| Formula | Space group | System | Method | Remark | Result |
|---|---|---|---|---|---|
| SiCl2(CH3)2 on W(110) | - | - | detailed balance with unit sticking on rev-vdW-DF2 | this method missed its lab check on binding energies | base-10 logarithm of the desorption rate constant in s⁻¹ at 200 °C 9.6; base-10 logarithm of the desorption rate constant in s⁻¹ at 300 °C 10.7; base-10 logarithm of the desorption rate constant in s⁻¹ at 400 °C 11.4 |
| rearranged form of amorphous SiO2 with F | - | one impact of a neutral 25 eV H atom, incident along the normal, aimed at a point 0.1 Å from the highest Si atom, on a line that passes 0.89 Å from F 0.8 Å above the top and 0.10 Å from Si 0.4 Å below the top, slab at 0 K | r2SCAN molecular dynamics | one trajectory, not a mean; a learned potential made the glass | largest kinetic energy acquired by a recoiling F atom of the target 0.62 eV |
| gas-phase dissociative ionization e⁻ + CH2Ph → Ph + CH2⁺ + 2 e⁻ | - | parent molecule: benzyl radical | r2SCAN-D4//ωB97X-D3(BJ) | not checked against measurements | 0 K thermochemical threshold energy 15.66 eV |
| trisilylamine adsorbed on bare Mo(110) | - | coverage 0.89 × 10¹⁴ cm⁻², molecular state | rev-vdW-DF2 | partly dissociated, with a bond stretched by over 18%; at best metastable, as a reacted form is lower in r2SCAN+rVV10 | shortest Si_ads–Mo_surf bond distance 2.53 Å |
| gas-phase dissociation TiCl3(OiPr)⁻ → TiCl3 + OiPr⁻ | - | - | ωB97M-V//ωB97X-D3(BJ) | not checked against measurements | ΔE_diss(0 K) 4.63 eV |
| La/Sc co-substituted Sr2TiO4 (Ruddlesden-Popper phase, 2 La replacing Sr and 2 Sc replacing Ti in 4 f.u.) | - | lowest arrangement found, stress-free, space group Pc, the ideal Ruddlesden-Popper cell's axes a ≤ b | LDA | not checked against measurements; includes local shifts around the defects | mean Ti polar displacement along the a axis 0.014 Å; mean polar off-centring of titanium along the b axis 0.014 Å; mean polar displacement Δ_Ti along c 0.075 Å; P_ion (formal charges) 6.0 μC/cm² |
| alpha-Al2O3 | - | C dopant on an Al site next to a vacant Al site, charge +2, spin 2, about C1 symmetry, nucleus: C with 3 O at 1.28 to 1.29 Å, part of the defect, 6.49 Å from the atom with the most spin | DD-PBE0 on HSE06 geometries | the ground state is unsure | isotropic ¹³C hyperfine coupling constant 0.02 MHz; ¹³C anisotropic hyperfine parameter b (A∥ = a + 2b) 0.24 MHz; N↑ − N↓ in the atom's Voronoi cell 0.000 electrons |
| O vacancy holding two H in amorphous In-Zn oxide (In:Zn = 1:5) | - | site average | DD-PBE0 | a learned potential made the glass; not checked against measurements | insertion energy per H into the vacancy from H2 gas, empty charge state 0, filled charge state 0, E_F = CBM (negative means favourable) -0.01 eV; insertion energy per H into the vacancy from H2 gas, empty charge state +2, filled charge state 0, E_F = CBM (negative means favourable) -0.18 eV |
| Nb | Im-3m | in tension along [100], other stresses relaxed | r2SCAN | past the first instability in r2SCAN | elastic strain energy per atom under a tensile strain of 7.5% 45.7 meV atom⁻¹; elastic strain energy per atom under a tensile strain of 10% 78.4 meV atom⁻¹; elastic strain energy per atom under a tensile strain of 12.5% 116.9 meV atom⁻¹; elastic strain energy per atom under a tensile strain of 15% 159.2 meV atom⁻¹; elastic strain energy per atom under a tensile strain of 17.5% 204.1 meV atom⁻¹; elastic strain energy per atom under a tensile strain of 18.8% 226.4 meV atom⁻¹ |
| ZnEt2 adsorbed on bare GaN(10-10) | - | coverage 0.55 × 10¹⁴ cm⁻², molecular state | HSE06-D3//r2SCAN+rVV10 | not checked against measurements; at best metastable, as a reacted form is lower in r2SCAN+rVV10 | E_ad (negative values indicate attraction to the surface) -1.75 eV |
| O vacancy with added F near the interface of amorphous HfO2 on monolayer WSe2 | - | d_int = 2.0 Å (in a-HfO2, from interface #1) | HISS | one site in one model; shallow levels aren't counted; includes a wider rearrangement of the stack | equilibrium defect charge for any Fermi-level position within the band gap of monolayer WSe2 1 e |
| gas-phase dissociative electron attachment e⁻ + SiF3(OPh) → SiF3⁻ + OPh | - | - | PBE0-D3(BJ)//ωB97X-D3(BJ) | not checked against measurements | 0 K thermochemical threshold energy 2.04 eV |
| an adlayer of (CH3)3CN on N-terminated ε-TaN(10-11) | - | 1.12 nm² cell | optB88-vdW//rev-vdW-DF2 | not checked against measurements | average formation energy per adsorbate at a coverage of 0.9 nm⁻², relative to gas-phase CH4, NH3 and H2 0.38 eV; average formation energy per adsorbate at a coverage of 1.8 nm⁻², relative to gas-phase CH4, NH3 and H2 0.39 eV; average formation energy per adsorbate at a coverage of 2.7 nm⁻², relative to gas-phase CH4, NH3 and H2 0.51 eV; average formation energy per adsorbate at a coverage of 3.6 nm⁻², relative to gas-phase CH4, NH3 and H2 0.58 eV |
| diamond cubic Si | Fd-3m | substitutional Sb next to O in an interstitial position, charge +1, C1 but nearly Cs symmetry, atom: the defect's O, with 2 Si as neighbours | r2SCAN | - | Si-O-Si angle 170 deg |
| ligand-exchange pathway from TaF5 + Zn(C2H5)2 to Ta(C2H5)F4 + Zn(C2H5)F in the gas phase | - | - | collision-limit rate theory on r2SCAN-D4//ωB97X-D3(BJ) | not checked against measurements; no saddle was found, and the real rate may be far lower | upper bound on log10 k_HPL at 100 °C (k in cm³/molecule/s) -15.6; upper bound on log10 k_HPL at 200 °C (k in cm³/molecule/s) -14.2; upper bound on log10 k_HPL at 300 °C (k in cm³/molecule/s) -13.2; upper bound on log10 k_HPL at 400 °C (k in cm³/molecule/s) -12.5 |
| bare Ru(0001) surface | - | reaction WCl5 → WCl4* + Cl* (dissociative adsorption), cell cross-section 1.01 nm² parallel to the surface | r2SCAN+rVV10 | this method missed its lab check on barriers | activation barrier relative to the adsorbed state 0.18 eV; relative energy of the transition state (zero = separated reactants) -5.16 eV |
| single Na adatom on a free-standing pristine 1T-HfSe2 monolayer | - | - | r2SCAN+rVV10 | this method missed its lab check; may not be converged | energy at the penetration transition state, referenced to the free atom 2.31 eV; saddle-point energy for Na permeation through the sheet, relative to bulk Na 3.44 eV |
| polar dissociation of an isolated RuCl3Br molecule to RuCl2Br⁺ and Cl⁻ by electron impact | - | - | B2GP-PLYP-D3(BJ)//ωB97X-D3(BJ) | not checked against measurements; a ground state's spin is unsure | 0 K thermochemical threshold energy 8.27 eV |
| reaction AlCpI* → Al(Cp)* + I* on Al/Sc-terminated Al3Sc(111) | - | - | rev-vdW-DF2 | - | d_TS(Al-I), breaking bond 3.31 Å; ν‡ (magnitude of the imaginary frequency, fixed slab) 39 cm⁻¹; zero-point energy correction to the forward activation energy -0.03 eV |
| reaction Co(acac)3(g) + Si2Cl6(g) + 15/2 H2(g) → CoSi2(s) + 2 CH2CO(g) + 5 C2H4(g) + CO(g) + 6 HCl(g) + 3 H2O(g) | - | acac: acetylacetonate | r2SCAN+rVV10//rev-vdW-DF2 | this method missed its lab check, putting depositions too far uphill | electronic contribution to the reaction energy 10.34 eV; free energy change of the reaction at 200 °C, 1 bar of each gas 3.90 eV; free energy change of the reaction at 300 °C, 1 bar of each gas 2.56 eV; free energy change of the reaction at 400 °C, 1 bar of each gas 1.24 eV |
| regular Ge-O bond near the interface of GeO2 on Ge(001) | - | 1.4 Å into the amorphous GeO2 from interface 1, total charge 0, reaction: Ge-O + HF → Ge-F + H-O | r2SCAN+rVV10 | one path at one site in one model; may include a change elsewhere in the stack; the bonds that change differ from those named; more than one step, with one saddle converged; not checked against measurements | energy of the transition state relative to the final state 0.55 eV |
| NH3-aided aqueous reaction of water with the TiO2 model cluster Ti(OH)3-OTi(OH)3 that breaks the Ti–O bond | - | hydrolysis in 1 M etchant with 3 extra explicit solvent waters | LC-ωPBE-D3(BJ)/SMD//B3LYP-D4 | this method missed its lab check; the change with temperature is unreliable; the metal has fewer neighbors than in many solids, so may react far more easily than its film; the metal may hold too few waters; ωB97M-V's barriers on metals are below measured ones; forms with a further bridge, which can be much lower, were left out | common logarithm of the transition-state theory (TST) rate per bond per second in 1 molar etchant at 80 °C 6.4 |
| β-Si3N4 | - | Pt dopant on a Si site, charge -1, spin 1/2, about C1 symmetry, nucleus: Pt with 4 N at 1.97 to 2.12 Å, part of the defect and with the most spin | r2SCAN on HSE06 geometries | transition-metal guests' couplings missed their lab check; the orbital term is left out, and may be large; in a test radical the isotropic part was over 25% off the all-electron value | anisotropic ¹⁹⁵Pt hyperfine coupling constant b (A∥ = a + 2b) 279 MHz |
| InGaZnO4 quenched into the amorphous state at 270 K ps⁻¹ | - | O atom (bonded to 3 In and 1 Ga; 3.41 Å from the defect) at an O vacancy (charge +2; the missing O was bonded to 2 In and 1 Ga; nearest metals In at 2.6 Å, In at 2.6 Å, Zn at 2.8 Å, In at 2.9 Å and Ga at 3.1 Å) | r2SCAN | not checked against measurements; a learned potential made the glass; without the cell's charged background, about 0.2 eV higher per unit of positive charge; with the core hole its sign may differ | initial-state O 1s core-level binding energy shift relative to the O average in the defect-free film 0.68 eV; ΔE_B(O 1s, initial state) with respect to the same site in the defect-free cell 0.17 eV |
| bare (100)-oriented MgO substrate | - | etch step *OH + *OH → *O + H2O(g) (H2O forming from OH and a neighbouring OH; once the site has reacted with 2 HF), computational cell spanning 1.41 nm² in the surface plane | HSE06-D3(BJ)//r2SCAN+rVV10 | - | calculated band gap E_g of the thin slab after reaction (surface states included, any gas-phase product removed) 4.79 eV; vacuum-referenced energy of the slab's highest occupied state after reaction and desorption of any volatile product -6.93 eV; E_LUMO of the reacted slab (E_vac = 0, any gas product removed) -2.14 eV |
| gaseous Mg(OEt)⁺ | - | singlet, cation of: ethoxomagnesium | ωB97X-D3(BJ) | - | d(Mg–O) 1.760 Å |
| In-Ga-O in the amorphous phase (In:Ga at. ratio 1:1) | - | O atom (bonded to 1 In and 2 Ga; 1.50 Å from the defect) at interstitial H (charge +1; as a hydroxyl; nearest metals Ga at 2.4 Å, Ga at 2.5 Å, In at 2.5 Å, In at 2.6 Å and Ga at 3.1 Å) | r2SCAN | such values missed their lab check; a learned potential made the glass | C_Q(¹⁷O) 3.18 MHz; electric field gradient asymmetry parameter 0.52 |
| gaseous WOF4⁺ | - | doublet, cation of: tetrafluorooxotungsten | ωB97X-D3(BJ) | - | least positive Hirshfeld spin population of any fluorine atom -0.01; max. Hirshfeld spin on any one F atom 0.07 |
| unsupported 8-cation-layer (011) slab cleaved from ferroelectric o-ZrO2 (Pca21) | - | polar direction [001], 1×2 periodicity, adsorbed F⁻ (positive face) and F substituting for lattice O (negative face), each at 3 per 76 Å² cell | r2SCAN+rVV10 | not checked against measurements; it may have no barrier to the lower form; only metastable | mean bond length of F bound to 1 cation (at the polarization's negative face) 1.92 Å; mean Bader charge of F bound to 1 cation (at the polarization's negative face) -0.70 e; mean cation–F bond length for 2-coordinate F on the negatively polarized surface 2.20 Å; mean atoms-in-molecules (AIM) charge per F atom bonded to 2 cations at the negative (P−) polar face -0.78 e; mean cation–O bond length for 2-coordinate O on the negatively polarized surface 2.03 Å; mean atoms-in-molecules (AIM) charge per O atom bonded to 2 cations at the negative (P−) polar face -1.32 e |
| Ni/Si-terminated NiSi(111) with B in a subsurface interstitial position | - | axes b < a < c, 1.3 B atoms/nm², most stable site 2.15 to 4.3 Å deep | r2SCAN+rVV10 on rescaled rev-vdW-DF2 geometries | the same calculation in rev-vdW-DF2 missed its lab check on pure metals | reaction energy ΔE for BH3(g) → absorbed B + 3/2 H2(g) (ΔE < 0 exothermic) 0.71 eV; energy relative to the adsorbed state B* 1.81 eV |
| gaseous GeF2(OH)2 | - | name: difluorodihydroxygermane | binary-encounter-Bethe (BEB) theory on Hartree-Fock orbitals with an ωB97M-V threshold | not checked against measurements | total ionization cross section at an incident electron energy of 15 eV 0.0923 Å²; total ionization cross section at an incident electron energy of 20 eV 0.930 Å²; total ionization cross section at an incident electron energy of 30 eV 3.30 Å²; total ionization cross section at an incident electron energy of 50 eV 5.88 Å²; total ionization cross section at an incident electron energy of 70 eV 6.95 Å²; total ionization cross section at an incident electron energy of 100 eV 7.41 Å² |
| Pd(110) substrate with a pseudomorphic Ni coating | - | 3 ML film | r2SCAN+rVV10 | the slab's magnetism may be an artefact; two layers have merged into one denser, buckled layer | electronic work function (EWF) 4.91 eV; shortest bond from the contact layer to a substrate Pd atom 2.48 Å; first-layer Bader charge per atom 0.16 e; absolute Hirshfeld spin moment per atom of the top layer 0.91 μB; surface-layer d-band centre with respect to the Fermi level -1.75 eV |